First-principles data

At the DFT-PBEsol level, monoclinic In3AlP3As [Cm] shows a calculated band gap of 0.72 eV.